Calculated properties

[PBEsol] ScInAl2O6 [R3] (remark: doubtful: it includes the strain energy of another functional's geometry): formation enthalpy = -2.82 eV atom⁻¹